Crystal  System  Method  Remark  Result
AlGaSb2 (110) covered by NiSi  -  r²SCAN with HSE06 band edges  this method failed a lab check: a barrier's change between two contacts on one III–V crystal; this method failed a lab check: a barrier's change between two nitrides or other such compounds on Si or Ge  electron injection barrier 0.40 eV; hole injection barrier 0.45 eV
diamond (111) covered by ErSi  -  DFT (r2SCAN)  -  specific interface energy γi 2.95 J/m2
orthorhombic BaI2 (001)/cubic CdTe (111)B heterojunction  -  r²SCAN+rVV10 with HSE06 band edges  -  hole barrier from BaI2 into CdTe -1.63 eV; electron barrier from CdTe into BaI2 0.98 eV
monolayer HfSe2 on CoSi2(110)  -  r²SCAN+rVV10 with HSE06 band edges  this method failed a lab check: a barrier's change between two contacts, against spectra  electron injection barrier 0.313 eV; hole injection barrier 0.823 eV
crystalline W3Pt on amorphous Al2O3 with 2 O/nm² between them  -  r²SCAN with HSE06 band edges  a learned potential made the glass; doubtful  hole injection barrier 4.022 eV
F-43m CdS(110) on F-43m BeTe(110)  -  r²SCAN+rVV10 with dielectric-dependent hybrid r²SCAN band edges  -  hole barrier from CdS into BeTe -1.53 eV
LiGaO2 (010) (β-NaFeO2 type) with a Hf (0001) overlayer  -  r²SCAN+rVV10  this method failed its lab check  interfacial cleavage energy 2.59 J/m2; interfacial work of adhesion (bounded above by 2γ of the metal) 2.59 J/m2; Young contact angle θY 79 °
rhombohedral GaGeTe (0001) with a rhombohedral TeO3 (01-12) overlayer  -  r²SCAN+rVV10  -  work of separation (WoS) 0.79 J/m2; smallest cross-interface atomic separation 1.96 Å; interface dipole 3.84 eV
PdCu3 on α-Ga2O3(11-20)  -  r²SCAN with HSE06 band edges  this method failed its lab check  electron injection barrier 1.58 eV; hole injection barrier 3.05 eV
MoTe2 on GeH  -  r²SCAN+rVV10  -  interlayer binding energy 9.88 meV/Å^2; d_int 2.914 Å; interface dipole -0.016 eV
Fm-3m Pt(111) on R-3 BaSnF6(11-20)  -  r²SCAN+rVV10 with HSE06 band edges  this method failed a lab check: a barrier's change between two metals on one substrate  electron injection barrier 2.03 eV; hole injection barrier 5.72 eV
largely disordered ScTi/HfO2, interfacial oxygen 7 nm⁻²  -  DFT (r2SCAN)  a learned potential made the glass; this method failed its lab check  Φm,eff 3.379 eV
cubic K (100) on an orthorhombic BeSiN2 (010) substrate  -  r²SCAN+rVV10 with HSE06 band edges  this method failed a lab check: a barrier's change between two metals on one substrate  electron injection barrier 3.27 eV; hole injection barrier 3.23 eV
orthorhombic RuSb2 (101) with a cubic Ta (100) overlayer  -  r²SCAN+rVV10  this method failed a lab check: work of separation  work of separation (WoS) 3.60 J/m2
orthorhombic CaAg (001) on a tetragonal PrOI (001) substrate  -  r²SCAN+rVV10 with HSE06 band edges  this method failed a lab check: a barrier's change between two metals on one substrate; 4f levels left out  electron injection barrier 0.52 eV; hole injection barrier 3.80 eV
ScIr2 on AlGaN2(000-1)  -  DFT (r2SCAN)  -  specific interface energy γi 1.63 J/m2
Ge(001)/NiGe(001) heterointerface with Ga atoms occupying Ge sites  areal density 1.03 × 10¹⁴ cm⁻²  DFT (r2SCAN)  the contact is strongly strained; an idealized interface; this method failed its lab check  relative energy (Ge site in bulk-like NiGe vs. main interface site) 0.21 eV
rhombohedral NaLuS2 (10-14) with a hexagonal Ta2AlC (0001) overlayer  -  r²SCAN+rVV10  this method failed a lab check: work of separation  work of separation (WoS) 1.66 J/m2
largely disordered HfSr/Al2O3, interfacial oxygen 2 nm⁻²  -  DFT (r2SCAN)  a learned potential made the glass  separated-electrode WF 2.754 eV; unrelaxed work of separation 3.969 J/m2
Pm-3n Nb3Au(110) on F-43m SiC(110)  -  r²SCAN+rVV10  -  smallest cross-interface atomic separation 2.20 Å; interface dipole -1.03 eV
tetragonal InGaSb2 (112) [zincblende (110)]/tetragonal AgInTe2 (110) heterojunction, coincidence cell 2  -  r²SCAN+rVV10 with HSE06 band edges  not checked against measurements  hole barrier from InGaSb2 into AgInTe2 0.52 eV; electron barrier from AgInTe2 into InGaSb2 -0.16 eV
Y2Si2O7 (110) (thortveitite type) with a Bi (0001) overlayer  -  r²SCAN+rVV10  -  metal–substrate distance 2.65 Å
InGaAs2 (110) covered by Os  -  r²SCAN with HSE06 band edges  this method failed a lab check: a barrier's change between two contacts on one III–V crystal; this method failed a lab check: a barrier's change between two nitrides or other such compounds on Si or Ge  electron injection barrier -0.57 eV; hole injection barrier 1.09 eV
NiAl(110) on Sn-ended Zr2SnC(0001) (211 MAX structure)  -  r²SCAN+rVV10  -  interfacial cleavage energy 2.28 J/m2; interfacial work of adhesion (bounded above by 2γ of the metal) 2.28 J/m2; Young contact angle θY 82 °; metal–substrate distance 2.40 Å